formula  system  theory  remark  298 K enthalpy referenced to the isolated reactants [kJ/mol]
exit-channel complex of the gas-phase WCl₆ + Al(C₂H₅)₃ → W(C₂H₅)Cl₅ + Al(C₂H₅)₂Cl ligand exchange  singlet spin state  r²SCAN-D4//ωB97X-D3(BJ)  not checked against measurements  -121.2
pre-reactive complex of the abstraction Al(C₂H₅)₃ + CH₃ → Al(CH₃CH)(C₂H₅)₂ + CH₄ in the gas phase  in the doublet electronic state  PW6B95-D3(BJ)//ωB97X-D3(BJ)  not checked against measurements  -32.6
the product complex of the gas-phase ligand exchange VCl4 + Al(CH3)3 → V(CH3)Cl3 + Al(CH3)2Cl  doublet  ωB97M-V//ωB97X-D3(BJ)  not checked against measurements  -122.9
an intermediate of the gas-phase oxidative addition NbCp(CO)3 + H2 → NbH2Cp(CO)3  singlet, with both the old and the new bonds  r²SCAN-D4//ωB97X-D3(BJ)  not checked against measurements  -79.4
the product complex of the gas-phase ligand exchange Nb((CH3)3CN)(N(CH3)2)3 + Al(CH3)3 → Nb((CH3)3CN)(N(CH3)2)2(CH3) + Al(N(CH3)2)(CH3)2  singlet  PW6B95-D3(BJ)//ωB97X-D3(BJ)  not checked against measurements  -154.9
reactant complex of the gas-phase reaction Al(CH3CH(CH3)O)(CH3)2 + Si(OH)(OSiH3)3 → Al(CH3)2(OH) + Si(OSiH3)3(OCH(CH3)2)  singlet; second reactant: a molecular model of a lone silanol; surface modeled: silica  r²SCAN-D4//ωB97X-D3(BJ)  not checked against measurements  -94.3
the reactant complex of the gas-phase reaction Al(CH3CH(CH3)O)(CH3)2 + cyclo[NHSiH2NHSiH2] → Al(NHSiH2NHSiH2CH3)(CH3CH(CH3)O)(CH3)  singlet; second reactant: a molecular model of a silazane ring of two Si; surface modeled: silicon nitride  PW6B95-D3(BJ)//ωB97X-D3(BJ)  not checked against measurements; a structure keeps a stray imaginary mode  -93.7
intermediate of the gas-phase reaction CoCp(CO)2 + Si(CH3)(OSiH3)3 → Co(CH3)(CO)2 + Si(OSiH3)3(cyclo[CHCHCHCHCH])  singlet, whose only reacting bonds are the old Co-C and the new Co-C; second reactant: a molecular model of a methyl; surface modeled: a low-k organosilicate  ωB97M-V//ωB97X-D3(BJ)  not checked against measurements  192.2
complexed product pair [Al(CH₃)₂(OH)···Si(CH₃)(OSiH₃)₃] from the reaction of Al(CH₃)₃ with Si(OH)(OSiH₃)₃ in the gas phase  singlet; second reactant: a molecular model of a lone silanol; surface modeled: silica  ωB97M-V//ωB97X-D3(BJ)  not checked against measurements  -123.1
product complex of the gas-phase ligand exchange Al(CH3CH(CH3)O)(CH3)2 + SiH2Cl2 → Al(CH3CH(CH3)O)(CH3)Cl + SiH2ClCH3  singlet spin state  ωB97M-V//ωB97X-D3(BJ)  not checked against measurements  -122.6
reactant complex of the gas-phase abstraction MoHCp(CO)3 + H → MoCp(CO)3 + H2  in the doublet electronic state  PBE0-D3(BJ)//ωB97X-D3(BJ)  not checked against measurements  -1.2
reactant complex of the gas-phase abstraction Nb((CH3)3CN)(N(CH3)2)3 + H → Nb(CH3C(CH2)(CH3)N)(N(CH3)2)3 + H2  in the doublet electronic state  r²SCAN-D4//ωB97X-D3(BJ)  not checked against measurements  -55.9
post-reactive complex in the gas-phase reaction of IrCl(CO)₃ with CH₃OH to give Ir(CH₃O)(CO)₃ and HCl  singlet spin state  PW6B95-D3(BJ)//ωB97X-D3(BJ)  not checked against measurements  54.5
pre-reactive complex in the gas-phase insertion reaction of WOCl₄ with SiH₂ to give WO(SiH₂Cl)Cl₃  singlet spin state  PBE0-D3(BJ)//ωB97X-D3(BJ)  not checked against measurements  -98.1
the reactant complex of the gas-phase protolysis Cu(acac)2 + HCl → Cu(acac)Cl + Hacac  doublet; Hacac: acetylacetone (enol), acac: acetylacetonate  PBE0-D3(BJ)//ωB97X-D3(BJ)  not checked against measurements  -34.8
exit-channel complex of the gas-phase RhCl(CO)₂ + AlH₃ → RhH(CO)₂ + AlH₂Cl ligand exchange  singlet spin state  r²SCAN-D4//ωB97X-D3(BJ)  not checked against measurements  -279.2
reactant complex of the gas-phase oxidative addition Rh(acac)(CO) + HCl → RhH(acac)Cl(CO)  singlet; acac: acetylacetonate  r²SCAN-D4//ωB97X-D3(BJ)  not checked against measurements  -83.5
an intermediate of the gas-phase insertion ZrCl4 + SiF2 → Zr(SiClF2)Cl3  singlet, with both the old and the new bonds  r²SCAN-D4//ωB97X-D3(BJ)  not checked against measurements  -46.4
reactant complex of the gas-phase abstraction Pt(MeCp)(CH3)3 + OH → Pt(cyclo[C(CH2)CHCHCHCH])(CH3)3 + H2O  in the doublet electronic state  PBE0-D3(BJ)//ωB97X-D3(BJ)  not checked against measurements  -18.6
pre-reaction complex of the gas-phase protolysis TiCl₄ + CH₃CH(CH₃)OH → Ti(CH₃CH(CH₃)O)Cl₃ + HCl  singlet spin state  ωB97M-V//ωB97X-D3(BJ)  not checked against measurements  -55.0
reactant complex of the gas-phase reaction Ru(cyclo[CHCHCHCHN])(EtCp) + Si(NH2)4 → Ru(NHSi(NH2)3)(EtCp) + cyclo[CHCHCHCHNH]  singlet; second reactant: a molecular model of an amino group; surface modeled: silicon nitride  ωB97M-V//ωB97X-D3(BJ)  not checked against measurements  -27.4
exit-channel complex of the gas-phase RhCl(CO)₂ + SiH₂Cl₂ → RhH(CO)₂ + SiHCl₃ ligand exchange  singlet spin state  PW6B95-D3(BJ)//ωB97X-D3(BJ)  not checked against measurements  -98.3
the product complex of the gas-phase ligand exchange AlH(CH3)2 + Si2H6 → AlH2(CH3) + CH3SiH2SiH3  singlet  ωB97M-V//ωB97X-D3(BJ)  not checked against measurements  -23.2
the reactant complex of the gas-phase reaction Al(CH3)3 + SiH(OSiH3)3 → Al(Si(OSiH3)3)(CH3)2 + CH4  singlet; second reactant: a molecular model of a hydride; surface modeled: silica  PW6B95-D3(BJ)//ωB97X-D3(BJ)  not checked against measurements  -60.8
post-reactive complex for InCl₃ + Si₂H₆ → In(SiH₃)Cl₂ + SiH₃Cl (silylation, gas phase)  singlet spin state  r²SCAN-D4//ωB97X-D3(BJ)  not checked against measurements  -66.5
reactant complex of the gas-phase reaction HN(CH3)2 + Si(OH)(OSiH3)3 → H2O + Si(OSiH3)3(N(CH3)2)  singlet; second reactant: a molecular model of a lone silanol; surface modeled: silica  PBE0-D3(BJ)//ωB97X-D3(BJ)  not checked against measurements  -27.5
exit-channel complex of the gas-phase Ir(CH₂CHCH₂)(CO)₃ + BH₃ → IrH(CO)₃ + BH₂CH₂CHCH₂ ligand exchange  singlet spin state  r²SCAN-D4//ωB97X-D3(BJ)  not checked against measurements  -95.2
the reactant complex of the gas-phase ligand exchange NbI5 + AlH(CH3)2 → NbHI4 + Al(CH3)2I  singlet  PBE0-D3(BJ)//ωB97X-D3(BJ)  not checked against measurements  -37.3
the reactant complex of the gas-phase reaction Si(CH3)3(OCH3) + SiF(OSiH3)3 → SiF(CH3)3 + Si(OCH3)(OSiH3)3  singlet; second reactant: a molecular model of a fluoride; surface modeled: silica  PW6B95-D3(BJ)//ωB97X-D3(BJ)  not checked against measurements  -34.4
intermediate of the gas-phase ligand exchange MoH2Cp2 + AlH3 → MoH3Cp + AlH2Cp  on the singlet surface, new bonds made with the old ones still present  r²SCAN-D4//ωB97X-D3(BJ)  not checked against measurements  -7.3
reactant-side complex (gas-phase ligand exchange, TiCl₄ + SiH₃N(CH₃)₂ → Ti(N(CH₃)₂)Cl₃ + SiH₃Cl)  singlet spin state  ωB97M-V//ωB97X-D3(BJ)  not checked against measurements  -47.0
an intermediate of the gas-phase ligand exchange Ni(CH2CHCH2)Cp + AlCl3 → Ni(CH2CHCH2)Cl + AlCpCl2  singlet, with both the old and the new bonds  PW6B95-D3(BJ)//ωB97X-D3(BJ)  not checked against measurements; spin-contaminated  -77.6